Calculated properties

r²SCAN run on amorphous phase of In-Ga-Zn-O with 3:1:2 cation stoichiometry, O atom (bonded to 2 In and 1 Ga; 3.44 Å from the defect) at an O vacancy (charge +2; the missing O was bonded to 1 In and 3 Zn; nearest metals Zn at 2.2 Å, In at 2.3 Å, Zn at 2.5 Å, Zn at 2.5 Å and Zn at 3.4 Å) (remark: not checked against measurements; a learned potential made the glass; without the cell's charged background, about 0.2 eV higher per unit of positive charge; with the core hole its sign may differ) finished: O 1s binding energy shift without final-state effects, relative to the O average in the defect-free film = 0.41 eV, initial-state O 1s core-level binding energy shift relative to the same atom in the defect-free structure = 0.43 eV
DD-r²SCAN run on monoclinic HfO2 (P21/c, No. 14), (H_i–F_i) defect complex, net spin 0 μB at charge 0 and 1 μB at charge -1 (remark: one charge is never the lowest (negative U); from an extrapolated curve; such values missed their lab check) finished: lattice relaxation energy in charge state -1, starting from the relaxed structure of charge state 0 = 0.99 eV, Huang–Rhys factor on the q = -1 potential energy surface, starting from the q = 0 structure = 28
r²SCAN run on amorphous InGaZnO4 (cooled at 3 K/ps), In atom (bonded to 5 O; to 4 O without the defect; 2.61 Å from the defect) at an O vacancy holding two H (charge +2; as one H on metal and a hydroxyl; the missing O was bonded to 3 In and 1 Zn; nearest metals In at 2.1 Å, In at 2.1 Å, In at 2.6 Å, Zn at 2.7 Å and Ga at 3.2 Å) (remark: such values missed their lab check, which had only other elements; a learned potential made the glass) finished: C_Q(¹¹⁵In) = -354 MHz, quadrupolar asymmetry = 0.48
transition-state theory on optB88-vdW//r²SCAN+rVV10 run on methylated amorphous SiO2 with 2.8 Si-CH3/nm² and 1.4 OH/nm² (model of SiOCH), reaction O-H* + Ru(cymene)(chd) → O-Ru(cymene)(chd·H)* (Ru(cymene)(chd) = (1,3-cyclohexadiene)(p-cymene)ruthenium) at a full inhibitor layer of (dimethylamino)trimethylsilane (bound by SiMe3(NMe2) + H* → SiC3H9* + C2H7N; 0.7 per nm²), 1.45 nm² cell, gas at 10 Pa (remark: not checked against measurements; from a constrained structure, not a true saddle; one patch of a glass that a learned potential made; the slab may have a lower form; with estimated vibrations) finished: Arrhenius activation energy referenced to the adsorbed state at 250 °C = 1.57 eV, log10[k(250 °C)/s⁻¹] for the adsorbed precursor state reacting = -3.3, log10 of the backward rate constant (s⁻¹) at 250 °C = 1.0, log10 of the one-way (forward) rate per site in s⁻¹ at 250 °C, with no reverse reaction = -8.4